crystal & space group & system & measured & theory & result \\
\hline
intermetallic Sr$_{2}$ZnAl & Amm2, no. 38 & - & - & DFT-r2SCAN & enthalpy of formation -0.2 eV atom⁻¹ \\
rubidium copper fluoride Rb$_{2}$CuF$_{5}$ & Pnma, no. 62 & - & - & DFT-r2SCAN & net spin moment 0.0 μ_B/atom \\
ZrBr$_{2}$Cl$_{2}$ & P2/c, no. 13 & - & - & r2SCAN+rVV10 & enthalpy of formation -1.9 eV atom⁻¹ \\
Sc$_{3}$Sb$_{2}$Te & Immm, no. 71 & - & - & DFT-r2SCAN & mean atomic volume 25 A^3/atom \\
triclinic CaGe$_{2}$O$_{5}$ & - & - & CaGe2O5 (phase not stated): density = 4.86 g/cm³ & DFT-r2SCAN & theoretical density 4.83 g/cm³; decomposition energy ΔE$_{d}$ (compound minus competing phases) 6 meV atom⁻¹; cohesive energy of the solid 5.26 eV atom⁻¹ \\
MoIr3 & P63/mmc & (0001) surface & - & the study of adsorption in BEEF-vdW (on RPBE's structures) & Bayesian error estimate σ for the adsorption energy of hydrogen (BEEF-vdW) 0.08 eV; Bayesian error estimate for the OH adsorption energy (BEEF-vdW) 0.19 eV; BEEF-vdW error estimate for the adsorption energy of H relative to that of OH 0.22 eV \\
manganese zirconium oxide MnZrO$_{3}$ & R-3, no. 148 & elements: metals & - & r2SCAN+U & lowest formation energy of an A$_{B}$ + B$_{A}$ antisite defect pair 0.40 eV \\
β-ZrSi & Cmcm & dilute Lu solute & - & DFT-r2SCAN & lutetium heat of solution -1.61 eV; Lu solution enthalpy at saturation 0.07 eV; volume change per Lu solute atom 3.2 Å3 \\
Zn5Te4Se & P3m1 & - & - & DFT-r2SCAN & theoretical density 5.55 g/cm³; decomposition energy ΔE$_{d}$ (compound minus competing phases) 23 meV atom⁻¹; cohesive energy of the solid 2.50 eV atom⁻¹ \\
La7Pd3 & P63mc & - & - & DFT-r2SCAN & enthalpy of formation -0.5 eV atom⁻¹ \\
scandium indium sulfide Sc$_{3}$InS$_{6}$ & R3, no. 146 & - & - & r2SCAN+rVV10 & donor level depth E$_{C}$ − E$_{D}$ (hydrogenic model) 45.8 meV; orbit radius of a donor electron in the hydrogenic model 7.4 Å; static permittivity ε$_{s}$ in the screened Coulomb potential of a point charge 20.2 \\
intermetallic RbAu$_{2}$Bi$_{4}$ & P4$_{2}$/mnm, no. 136 & (311) slab & - & r2SCAN+rVV10 & surface energy 0.5 J/m2 \\